Simulation summary

modified spinel Mg₂SiO₄, sodium substituting for magnesium (Na_Mg) (site 1 of 3), substitution level 1/8; DFT-PBEsol; net spin magnetisation per cell: 1 μB; highest spin magnetic moment among all atomic sites: 0.203 μB
NbNi₈(100) surface (I4/mmm, No. 139), film thickness 3.7 Å; DFT-PBEsol; workfunction: 4.77 eV
Ba₂WO₃F₄ (Cc, No. 9), bromine substituting for oxygen (Br_O) (site 3 of 3), substitution level 1/12; DFT (r2SCAN); net spin magnetisation per cell: 1 μB; highest spin magnetic moment among all atomic sites: 0.327 μB
FeCo₂Pt, (100)-oriented film, around 7 Å in thickness; DFT-PBEsol; density of states within about 0.2 eV of the Fermi energy: 1.090 states/eV per atom; spin polarization around the Fermi energy: -60.78 %; highest spin magnetic moment among all atomic sites: 2.993 μB
Ti₃VC₂N₂(010) surface (Cm, No. 8), film thickness 7.4 Å; BEEF-vdW; workfunction: 3.81 eV
A15 V₃Co, niobium substituting for cobalt (Nb_Co), substitution level 1/8; hybrid DFT (HSE06); density of states within about 0.4 eV of the Fermi energy: 0.571 states/eV per atom
Hf₃VTe₈ (R3̄m, No. 166), two-dimensional structure, thickness of 2 layers; rev-vdW-DF2; workfunction: 5.07 eV
CsRbAg₂ZrTe₄ (P2, No. 3), neutral missing silver atom (v_Ag) (site 2 of 2), 36 atoms per supercell; DFT (r2SCAN); calculated largest gap near E_F: 1.777 eV; calculated E_gap (HOMO-LUMO): 0.000 eV